DFT results

pair of neutral Si and La atoms in vacuum, lowest state found, classical two-body scattering using the repulsive portion of V(R), COM collision energy by scalar-relativistic CCSD(T) (remark: not checked against measurements; less sure, as one determinant describes the pair poorly) → elastic momentum-transfer cross section Qm at 100 eV 4.62 Å², elastic momentum-transfer cross section Qm at 300 eV 2.65 Å²
bond scission of adsorbed CHC(CF₃)O that gives CHC(CF₂)O* and F* on copper (111) by harmonic transition-state theory on rev-vdW-DF2 (remark: this method missed its lab check on barriers) → log10 of the forward rate constant in s⁻¹ at 200 °C 2.9, log10 of the forward rate constant in s⁻¹ at 300 °C 4.6, log10 of the forward rate constant in s⁻¹ at 400 °C 5.9, log10 of the backward rate constant in site⁻¹ s⁻¹ at 300 °C and unit coverages 10.9
freestanding ZrO₂ membrane with (011) faces and 8 cation layers, derived from the monoclinic P21/c polymorph, 5 H₂O adsorbed on each surface per 38 Å² cell by PBEsol on r2SCAN+rVV10 geometries (remark: the same calculation in r2SCAN+rVV10 missed its lab check) → surface formation energy (mean of both faces, relative to the crystal and free H2O at 0 K) -0.89 J/m2, total-energy change on adsorption per H₂O added to the pristine slab (negative if stabilizing) -1.128 eV
a-InZnO (In:Zn = 5:1), O atom (bonded to 1 In and 3 Zn; 3.57 Å from the defect) at an O vacancy (charge 0; the missing O was bonded to 1 In and 2 Zn; nearest metals In at 1.7 Å, Zn at 1.7 Å, Zn at 2.6 Å, In at 3.5 Å and In at 3.6 Å) by HSE06 on r2SCAN geometries (remark: such values missed their lab check; a learned potential made the glass) → ¹⁷O NMR quadrupolar coupling parameter C_Q -3.20 MHz